First-principles data

DFT (r2SCAN) run on Ti2Cr2N3 (space group I4/mmm, No. 139) finished: volume per atom = 9.7 Å³ per atom